Simulation summary

K2NaInSb2 in Cmce, point defect Pb_{In}, on 1 of 4 sublattice sites; LAK; largest on-site spin moment: 0.091 μ_B